[PET-OMat-S (machine-learned potential)] Sc6InSnC2 [#225]: volume = 18.8 A^3/atom